Relaxed structures from a DFT study of the etch step *HfF4 + HF(g) → *HfF4-F + H (on 1 O) (HF splitting its H-F bond) on fluorinated monoclinic HfO2(-111), with 18.3 F per nm²

They can include metastable forms and reference structures, such as a clean host or a free molecule. Learned potentials proposed many of the starting structures, and made any amorphous part.

A slab (F49HHf36O48), relaxed in r2SCAN+rVV10 with the first 48 atoms held:
134
Lattice="11.8704 0 0 -4.9449 11.0328 0 0 0 25" pbc="T T F"
F 9.338 1.95 6.002
F 3.736 5.632 6
F -1.868 9.308 6
F 6.496 1.331 6.55
F 0.893 5.012 6.549
F 7.156 8.689 6.55
F 2.478 2.904 6.79
F 8.741 6.584 6.793
F 3.136 10.257 6.793
F -0.059 2.375 6.91
F 6.208 6.051 6.912
F 0.603 9.726 6.913
F 7.902 3.656 7.112
F 2.297 7.333 7.113
F -3.308 11.009 7.113
F 10.588 0.273 7.436
F 4.982 3.952 7.436
F -0.624 7.63 7.437
O 4.238 0.622 7.831
Hf 9.644 2.478 7.787
O -1.368 4.301 7.831
Hf 4.039 6.155 7.787
O 4.898 7.978 7.832
Hf -1.566 9.832 7.787
Hf 6.326 0.195 8.047
Hf 0.721 3.875 8.045
Hf 6.986 7.552 8.046
Hf 3.796 2.488 8.232
Hf -1.809 6.166 8.234
Hf 4.457 9.844 8.233
F 8.348 0.873 8.5
F 2.743 4.551 8.499
F -2.862 8.229 8.502
Hf 0.484 0.349 8.714
Hf 6.749 4.027 8.713
Hf 1.143 7.705 8.713
F 1.806 2.053 8.871
O 5.873 2.157 8.941
F 8.072 5.729 8.873
O 0.267 5.835 8.941
F 2.467 9.407 8.875
O 6.533 9.512 8.942
O -0.677 2.062 9.205
O 5.588 5.74 9.205
O -0.017 9.419 9.206
O 8.494 3.226 9.455
O 2.889 6.904 9.455
O -2.716 10.583 9.456
O 3.826 2.918 10.156
O -1.808 6.602 10.181
O 4.473 10.24 10.183
O 6.627 0.179 10.471
O 0.972 3.895 10.478
O 7.274 7.563 10.526
O 0.205 0.235 10.814
O 6.469 3.917 10.822
O 0.867 7.618 10.803
Hf 5.541 1.949 11.05
Hf -0.137 5.665 11.104
Hf 6.184 9.328 11.102
O 4.228 0.408 11.192
Hf -0.302 2.319 11.305
O -1.422 4.101 11.293
Hf 5.966 5.981 11.308
O 4.879 7.768 11.3
Hf 0.369 9.656 11.288
O 9.624 1.67 11.536
Hf 8.517 3.449 11.526
O 4.021 5.342 11.529
Hf 2.927 7.147 11.493
Hf -2.669 10.847 11.512
O -1.572 9.053 11.551
Hf 8.35 0.115 11.731
Hf 2.724 3.805 11.684
Hf -2.849 7.486 11.771
O 1.723 1.855 11.934
O 8.016 5.508 12.008
O 2.425 9.17 12.021
O 7.221 1.882 12.338
O 1.617 5.633 12.301
O -3.924 9.283 12.388
O 4.405 2.732 12.626
O -1.172 6.553 12.671
O 5.118 10.207 12.652
H 4.08 1.929 13.065
O -0.255 2.654 13.343
O 5.943 6.15 13.366
O 0.422 9.946 13.351
O 2.883 0.36 13.549
O 3.255 7.296 13.623
O 8.766 3.632 13.656
O 2.27 3.672 13.712
O 3.029 10.939 13.839
O 8.554 7.244 13.911
F 0.23 0.06 13.961
Hf 1.505 1.861 14.081
Hf 7.664 5.367 14.079
Hf 2.127 9.084 14.109
F 0.792 7.369 14.19
F 6.135 8.498 14.325
F 6.334 3.649 14.417
F -0.114 5.03 14.468
F 5.51 1.301 14.557
Hf 2.038 5.523 14.566
Hf 5.109 10.617 14.581
Hf -1.267 6.959 14.681
O 9.725 1.468 14.803
Hf 7.617 1.85 14.821
O -1.68 8.896 14.789
Hf -3.759 9.191 14.827
O 4.08 5.035 15.035
Hf -0.755 10.671 14.991
Hf -1.375 3.329 15.085
Hf 4.813 6.922 15.088
F 3.905 9.112 15.334
F 9.426 5.398 15.35
F 3.094 2.105 15.53
F 0.324 2.118 15.694
F 0.974 9.554 15.71
F 6.592 5.809 15.755
F -2.876 10.78 15.793
Hf 4.638 3.321 15.869
F 2.744 6.969 15.917
F 6.462 10.147 16.016
F 8.579 3.196 16.05
F 7.795 0.524 16.217
F 1.716 4.517 16.153
F 8.111 8.073 16.344
F -0.399 6.879 16.375
F 6.334 2.536 16.509
F 4.471 0.414 16.73
F -0.959 3.883 16.836
F 5.181 7.527 16.838
F 4.289 3.877 17.596
